formula	space group	system	functional	remark	result
ZnGaInO4	P2/m	Hf–vacancy defect pair (HfIn–VGa), cation-ordered structure, In site coordinated by 6 O, average distance 2.19 Å, total magnetic moment 2 μB for q = 0 and 1 μB for q = -1	HSE06	one charge is never the lowest (negative U); such values missed their lab check	emission width at 0 K (electron capture at charge 0) 0.47 eV
α-quartz GeO2	P3_121	F–F defect pair (FO–FO), charge +1, spin 1/2, about C1 symmetry, nucleus: Ge with 4 O at 1.73 to 1.74 Å, 3.39 Å from the atom with the most spin	r²SCAN on HSE06 geometries	this charge is never the stable one; the sign means little, as η is near 1	quadrupole coupling eQVzz/h of ⁷³Ge 15.5 MHz
self-trapped holes (a peroxide at charge +2) in amorphous Ga-Zn oxide (Ga:Zn = 1:5)	-	spread over atoms within a few Å of an O site at the valence-band edge, originally coordinated by Ga at 1.89 Å, Zn at 2.02 Å, Zn at 2.08 Å and Zn at 2.16 Å, Fermi level at the CBM, relative to the defect-free film	HSE06	a learned potential made the glass; not checked against measurements, and a related check on crystals missed; a single hole may be bound too weakly; one site in one model; includes a lasting rearrangement of the glass; a lower form of another sort isn't counted	formation energy (charge +1) 2.43 eV
amorphous oxide with a metal composition of In:Ga:Zn = 3:2:1	-	In atom (bonded to 6 O; 3.33 Å from the defect) at an O vacancy with one H 3.5 Å away (charge -1; as H on metal; the missing O was bonded to 1 Ga and 3 Zn; the metals nearest to the vacant site are Zn at 1.5 Å, Ga at 1.7 Å, Zn at 2.0 Å, In at 3.3 Å and Ga at 3.5 Å)	LAK on r²SCAN geometries	such values missed their lab check, which had only other elements; a learned potential made the glass; metals trap two of the electrons, and in HSE06 such forms are almost never as stable as charge +1	quadrupole coupling C_Q of ¹¹⁵In 206 MHz
hydroxylated m-HfO2(-111) surface (OH coverage: 2.3 nm⁻² terminal, 2.3 nm⁻² bridging)	-	band of the skeletal bend at CH bonded to two C and Hf (mixed with the bend of CH bonded to two C and Hf; skeletal bend at Hf bonded to 10 C, Cl and O; the higher in wavenumber of 2 such; 4 modes per cell) at the reacting site after the step O-H* + HfCp2Cl2 → O-Hf(C5H5)2Cl* + HCl, slab model with a cell area of 1.3 nm²	rev-vdW-DF2	not checked against measurements; the product may have lower forms	infrared intensity (per cell, field normal to the surface) 5.6 km/mol
MoSi2	I4/mmm	free-standing (101) nanofilm (thickness 0.59 nm), 6 atomic planes, both surfaces ending in Si 0.99 Å above the adjacent Mo plane as cut, ordered N overlayer adsorbed on the upper surface at 7.4 atoms nm⁻², current in the [010] direction at 300 K, from atomic-sphere projections	r²SCAN	partly reconstructed from the ideal cut; magnetic here, unlike the bulk, perhaps spuriously; functionals differ widely on its moments	share of the ballistic conductance (on the adsorbed N) 6.0 %; share of the ballistic conductance (layer 1 from the top, Si) 2.6 %; share of the ballistic conductance (layer 2 from the top, Mo) 49.8 %; share of the ballistic conductance (layer 3 from the top, Si) 3.1 %; share of the ballistic conductance (layer 4 from the top, Si) 2.2 %; share of the ballistic conductance (layer 5 from the top, Mo) 27.4 %
reaction TiCpCl3(g) + 17 AlH(CH3)2(g) → TiAl(s) + 13 Al(CH3)3(g) + 3 AlCl(g) + 7/2 H2(g)	-	-	optB88-vdW//rev-vdW-DF2	this method missed its lab check, putting depositions too far uphill	electronic reaction energy -4.82 eV; reaction free energy with each gas at 1 bar (200 °C) -4.18 eV; reaction free energy with each gas at 1 bar (300 °C) -4.25 eV; reaction free energy with each gas at 1 bar (400 °C) -4.30 eV
interstitial C near the interface of amorphous HfO2 on amorphous InGaZn4O7	-	4.3 Å into the amorphous HfO2 from interface 1, bonded to 3 O at charge +4, bonded to 1 Hf + 2 O at charge +2	HSE06	one site in one model; this method missed its lab check	isotropic C-13 hyperfine coupling of the atom with the most spin (charge state +3) 348.9 MHz